1. K3CeCr2O8 (space group Cm): HSE06 calculated bandgap energy 1.5 eV
2. RhZn2Al (space group I-4m2): r2SCAN 4d orbital population per Rh atom (occupied states) 8.7, band center ε_4d − EF of occupied Rh states -2.75 eV, 3d orbital population per Zn atom (occupied states) 9.9, band center ε_3d − EF of occupied Zn states -7.80 eV, 3p orbital population per Al atom (occupied states) 2.9, band center ε_3p − EF of occupied Al states -4.14 eV
3. Ir2CrGa (space group P4/mmm): r2SCAN largest sphere-integrated spin magnetic moment 2.45 Bohr magnetons
4. MnGaCr4S8 (space group F-43m): r2SCAN 450 nm reflectance 33 %, 550 nm reflectance 29 %, 633 nm reflectance 27 %, 650 nm reflectance 27 %
5. C28H38Br2Cu2N2P2PtS2 (space group P-1): r2SCAN+rVV10 mean atomic volume 11 Å3/atom
6. cesium nickel ferrocyanide (Cs2NiFe(CN)6) (space group Fm-3m): r2SCAN average Bader volume per Cs atom 38.1 Å³, average Bader volume per Ni atom 8.5 Å³, average Bader volume per Fe atom 7.8 Å³, average Bader volume per C atom 10.1 Å³, average Bader volume per N atom 18.8 Å³
7. Ca3Ga4Ge2 (space group C2/m): r2SCAN 450 nm reflectance 47 %, 550 nm reflectance 47 %, 633 nm reflectance 44 %, 650 nm reflectance 43 %
8. C8H10Ag2N6O4S (space group C2/c): r2SCAN+rVV10 hole mass 10° off the c-axis 1.2 mₑ, b-axis hole effective mass 14 mₑ, effective hole mass along a direction tilted 10° from the normal to the b–c plane 16 mₑ